Q: What does SevenNet-0 (machine-learned potential) give for the (10-10) surface of Hf3Pd2In3 in P-62m (19.3 Å film)?
A: The γ_surf is 1.50 J m-2.

Q: What does DFT-r2SCAN give for the (110) surface of La2Ti2O7 in C2/m (5.8 Å film)?
A: The γ_surf is 0.90 J m-2.